Calculated properties

otherwise H-passivated (110) surface of Ge, loss peak (mostly the Ge-H stretch of GeH bonded to three Ge; the higher in wavenumber of 2 such) in the infrared difference spectrum (after less before, reacting groups only, field normal to the surface, 20 cm-1 line width) of the step B2H6(g) → BH3* + BH3(g) (at two bonded surface atoms (bare Ge and bare Ge)), computational cell 1.4 nm² in area; r2SCAN+rVV10 (remark: not checked against measurements; the product may have lower forms); infrared intensity lost (per cell, as that of one line of the same height) 3.2 km/mol
β-Si₃N₄(0001) with surface densities of 6.0 nm⁻² for NH₂ and 6.0 nm⁻² for NH, loss peak (mostly the N-H stretch of weakly hydrogen-bonded NH bonded to two Si) in the infrared difference spectrum (after less before, reacting groups only, field normal to the surface, 20 cm-1 line width) of the step N-H* + Ru(EtCp)(dmpd) → N-Ru(EtCp)* + Hdmpd (dmpd = 2,4-dimethylpentadienyl), computational cell 1.5 nm² in area; r2SCAN+rVV10 (remark: not checked against measurements; the product may have lower forms); infrared intensity lost (per cell, as that of one line of the same height) 6.7 km/mol
Ru(0001) (clean), loss peak (mostly the C-H stretch of CH3 bonded to N; the highest in wavenumber of 3 such) in the infrared difference spectrum (after less before, reacting groups only, field normal to the surface, 20 cm-1 line width) of the step NMe2* → NMe* + CH3* (earlier: NMe2 is adsorbed alone), computational cell 1.0 nm² in area; r2SCAN+rVV10 (remark: not checked against measurements; the product may have lower forms); infrared intensity lost (per cell, as that of one line of the same height) 40 km/mol
hydroxylated (1̄11) face of monoclinic-phase HfO₂ with singly coordinated OH at 2.3 nm⁻² and bridging OH at 2.3 nm⁻², loss peak (mostly the O-H stretch of OH bonded to Hf) in the infrared difference spectrum (after less before, reacting groups only, field normal to the surface, 20 cm-1 line width) of the step O-H* + Ru(EtCp)(dmpd) → O-Ru(EtCp)* + Hdmpd (dmpd = 2,4-dimethylpentadienyl), computational cell 1.3 nm² in area; r2SCAN+rVV10 (remark: not checked against measurements; the product may have lower forms); infrared intensity lost (per cell, as that of one line of the same height) 13 km/mol